DFT results

Q: What does PBE+D3(BJ) give for CsIF2 in R-3m?
A: The mean electron effective mass is 1.07 m_e.

Task: estimate the PBEsol result for Mo6NiSe8 in R-3.
Answer: density of states within about 0.4 eV of the Fermi level 0.711 states/eV per atom, spin polarisation near the Fermi level -5.40 % and largest spin moment on one atom 0.140 μB